1. chalcopyrite copper aluminum disulfide, point defect v(S): r2SCAN with HSE06 band edges unpaired electrons (charge +2) 0.00, unpaired electrons (charge 0) 0.00, unpaired electrons (charge -1) 1